Calculated properties

[r2SCAN] rhombohedral Mg₂Pd₄GaSn (space group R3̄m, No. 166): absorptive part of the interband relative permittivity at 3 eV = 6.2, absorptive part of the interband relative permittivity at 5 eV = 6.5
[r2SCAN] rhombohedral SrAu₉In₂ (space group R3̄m, No. 166): absorptive part of the interband relative permittivity at 0.5 eV = 102, absorptive part of the interband relative permittivity at 0.75 eV = 59, absorptive part of the interband relative permittivity at 1 eV = 34, absorptive part of the interband relative permittivity at 1.25 eV = 29, absorptive part of the interband relative permittivity at 1.5 eV = 18, absorptive part of the interband relative permittivity at 2 eV = 11
[r2SCAN+rVV10] monoclinic Rb₂PbUS₄ (space group P2/m, No. 10): U spin moment magnitude (with SOC) = 1.81 μ_B
[r2SCAN] monoclinic Ce₄N₂SCl (space group P2/m, No. 10): ΔHf = -1.90 eV per atom
[r2SCAN+rVV10] orthorhombic Mg₃MnTe₄ (space group Pmn2₁, No. 31): mean Bader basin volume V_Bader of Mg = 7.6 Å³, mean Bader basin volume V_Bader of Mn = 17.3 Å³, mean Bader basin volume V_Bader of Te = 55.7 Å³
[r2SCAN+rVV10] rhombohedral Li₂SrCaBr₆ (space group R3, No. 146): first-neighbor distance r(Li–Br) = 2.66 Å, first-neighbor distance r(Ca–Br) = 2.88 Å, first-neighbor distance r(Sr–Br) = 3.00 Å
[r2SCAN+U] triclinic MnP₂O₇ (space group P1̄, No. 2): hole band mass in a direction inclined at 8° to [001] = 2.6 m_0, effective mass of holes at an angle of 26° to [110] = 7.7 m_0, effective mass of holes at an angle of 30° to [11̄0] = 8.9 m_0
[r2SCAN+U] rhombohedral Ba₂Co₂PaO₆ (space group R3̄m, No. 166): mn* parallel to the (001) plane = 14 m_0, me*[001] = 3.9 m_0